First-principles data

amorphous oxide of In and Zn in the atomic ratio 1:5, Zn atom (bonded to 4 O; 2.31 Å from the defect) at interstitial H (charge +1; as a hydroxyl; nearest metals Zn at 2.3 Å, Zn at 2.3 Å, Zn at 2.6 Å, Zn at 2.6 Å and Zn at 2.7 Å)
functional: r2SCAN
remark: such values missed their lab check; a learned potential made the glass; the sign means little, as η is near 1
C_Q(⁶⁷Zn): 13.2 MHz
ηQ: 0.96

LiNbO3-type lithium metatantalate, Co replacing Ta
functional: HSE06
Co–O nearest-neighbour bond length for charge -3: 2.03 Å
Δr(Co) from the lattice site, q = -3: 0.01 Å

polar Pca2₁ phase of Hf0.5Zr0.5O2 with 3.12 cat.% Mg and compensating vacancies on 1.56% of O sites, epitaxially strained to the (001) plane of the polar phase at +3% biaxial strain, in its own lowest-energy orientation, single Zr16Hf15MgO63 SQS
functional: r2SCAN+rVV10
remark: not checked against measurements
shortest axis of the pseudocubic unit cell: 4.953 Å
second-longest pseudocubic lattice parameter: 5.189 Å
length of the longest pseudocubic cell edge: 5.399 Å

sphalerite-type ZnS(110) with a 2:1 mix of molecular and dissociated (SH + H) H2S, totaling one molecule per surface Zn, band of the S-H stretch of weakly hydrogen-bonded SH2 bonded to Zn (the 2nd highest in wavenumber of 3 such; one mode per cell) at the reacting site before the step S-H* + SiMe3(NMe2) → S-SiMe3* + HNMe2, 1.2 nm² per periodic cell
functional: PBEsol
remark: not checked against measurements; rough, from few k-points
IR band intensity per simulation cell (sum over both field directions parallel to the surface): 1400 km/mol